Simulation summary

DD-PBE0 on HSE06 geometries predicts that a nearest-neighbor $\mathrm{C_{N}}$–$\mathrm{Mg_{Al}}$ pair in wurtzite AlN (charge -1, spin 1/2, about C3v symmetry) has an integrated spin density summed over all Al sites of 0.05 electrons, an integrated spin density summed over all C sites of 0.67 electrons, an integrated spin density summed over all Mg sites of 0.08 electrons and an integrated spin density summed over all N sites of 0.19 electrons.

r2SCAN on HSE06 geometries predicts that Ga on Al's site next to a vacancy of O in α-Al2O3 (R-3c) (charge -1, spin 1/2, about C1 symmetry) has an integrated spin density summed over all Al sites of 0.40 electrons, an integrated spin density summed over all Ga sites of 0.29 electrons and an integrated spin density summed over all O sites of 0.31 electrons.